DFT results

With HISS, we obtain for the (001) facet of Mg$_2$CuAs$_2$O$_8$ (space group P$\bar{1}$) (18.6 Å thick) a largest spin moment on one atom of 0.798 μB.